DFT results

Calculations on the (010) surface of TaNbAsP (Imm2) (5.1 Å film) with PW91 yield a density of states within about 0.2 eV of the Fermi level of 0.970 states/eV per atom.
With PBE, we obtain for AgCoAl (I4mm, no. 107) a density of states within about 0.2 eV of the Fermi level of 0.475 states/eV per atom and a mean Fermi velocity of 4.312 10⁵ m/s.
With LDA, we obtain for a neutral K vacancy in KBr (Pm-3m) (32-atom cell, K-rich) (remark: doubtful: it includes the strain energy of another functional's geometry) a formation energy of 4.44 eV.
With vdW-DF, we obtain for a two-dimensional structure of Mo2SSe3 (P21/m, no. 11) (1-layer-thick film) a hole mass (harmonic mean over directions) of 0.701 m_e.
With PBE, we obtain for LiSrAl2InP4 (P-42m, no. 111) (remark: doubtful: it includes the strain energy of another functional's geometry) an energy of mixing from LiSrIn3P4 and LiSrAl3P4 in the P-43m structure of -12.31 meV/atom.
With PBEsol, we obtain for In4GaSb5 (R3m, no. 160) a formation energy of -0.07 eV per atom.
With HSEsol, we obtain for the Hg2SSe(11-20) surface (P3m1, no. 156) (4.3 Å thick film) a calculated band gap of 2.29 eV.
Calculations on As substituting for S in NbSeSBr2 (C2/m) (1 in 6) with PBE yield a net spin moment of the cell of 1 μB and a largest spin moment on one atom of 0.479 μB.
With PBEsol, we obtain for the delta-cesium lead iodide(010) surface (4.8 Å thick film) an electron affinity of 2.89 eV.
Calculations on the Zn2SSe(11-20) surface (R3m, no. 160) (7.8 Å thick film) with LDA (remark: doubtful: it includes the strain energy of another functional's geometry) yield a surface energy of 0.56 J/m².
Calculations on the (110) face of sodium hydride (NaH) (Fm-3m, no. 225) (6.8 Å thick film) with revPBE yield a surface energy of 0.38 J/m².
Calculations on the (11-20) surface of WC-type MoN (P-6m2) (4.3 Å film) with PBEsol yield a surface energy of 2.35 J/m².